| Formula | Space group | System | Functional | Computed band-gap energy [eV] | experiment |
|---|---|---|---|---|---|
| SbGa2Al2N5 | R3m | - | r2SCAN | 0.00 | - |
| SnPb3F4Br4 | Cm | +1.6% uniaxial strain along [010] | MS0 | 2.70 | - |
| LiHfPtGa | F-43m | - | B1WC | 2.09 | - |
| Hf4AsPTe4 | C2/m | - | HISS | 0.00 | - |
| CsRbTe | F-43m | - | RS-DDH | 3.54 | - |
| Ba2La4SO7 | R3m | - | r2SCAN+D4 | 3.91 | - |
| YFI2 | P63/mmc | +1.5% biaxial strain in the (11-20) plane | r2SCAN+D3(BJ)-ATM | 2.99 | - |
| B4N3P | Cm | -1.5% biaxial strain in the (001) plane, other dimensions held | evGW0@r2SCAN | 1.78 | - |
| B2NAs | P-4m2 | - | HSE06 | 0.91 | - |
| dinickel boride (Ni2B) | P63/mmc | - | PBEsol | 0.00 | Ni2B (I4/mcm): band gap 0 eV (metallic, no gap) |
| NaLuTe2 | R-3m | on the lattice of NaLaTe2 | OFR2 | 1.66 | - |
| CsCaTlF4 | I4mm | - | evGW0@r2SCAN | 7.47 | - |
| HfZrGe2O8 | I-4m2 | -1.5% biaxial strain in the (100) plane | LDA | 4.51 | - |
| PtPbSbO6 | P312 | - | r2SCAN+rVV10 | 0.00 | - |
| CaZnO2 | P4/mmm | - | PBEsol | 0.00 | - |
| Co2HfSi2 | I4/mmm | +2% biaxial strain in the (110) plane, other dimensions held | HSE06 | 0.00 | - |
| gamma′-gallium(II) selenide | - | - | rev-vdW-DF2 | 0.52 | GaSe (layered): band gap 2.05 eV |
| Pb3ZnS2Se2 | R3m | on the lattice of Pb3CdS2Se2 | HSE06 | 0.92 | - |
| Ba4SnGeSeS7 | P1 | - | r2SCAN+D3(BJ)-ATM | 2.60 | - |
| ordered Zr0.5Ti0.5V2 | F-43m | - | AM05 | 0.00 | - |
| ordered GaAs0.25Sb0.75 | I-42m | - | HSE06 | 0.74 | GaAs0.25Sb0.75 (alloy, F-43m): band gap 0.68 eV (polycrystal, 300 K, optical) |
| ordered KSe0.5S0.5 | P63mc | +4.5% biaxial strain in the (0001) plane, other dimensions held | HLE17 | 2.02 | - |
| AgPF4 | P4/mmm | - | DD-RSH-CAM | 4.18 | - |
| Na2ThBr2I4 | C2/m | - | HSE06 | 4.16 | - |
| silicon carbide (SiC) | P-6m2 | -3% uniaxial strain along [0001], other dimensions held | HSE12 | 2.71 | unstrained SiC (phase not stated): band gap 3.0 eV (indirect, at low temperature) |
| CdI2-type silicon disulfide | P-3m1 | +2.4% shear strain between [11-20] and [0001] | HSE06 | 2.23 | - |
| B-tantalum(V) oxide | - | at 6 GPa | optB86b-vdW | 3.32 | Ta2O5 (phase not stated) at ambient pressure: band gap 3.9 eV |
| In2AlAsSb2 | P3m1 | +2% biaxial strain in the (0001) plane | HSE06 | 0.20 | - |
| PbCdBr2I2 | C2/m | - | GW (G₀W₀@HSE06) | 4.23 | - |
| Ca4PBiCl2 | P2/m | - | LDA | 0.40 | - |
| K2NiF4-type rubidium tetrafluorozincate | - | - | AM05 | 4.77 | - |
| SrAu2O2 | I41/amd | - | HSE06 | 2.29 | - |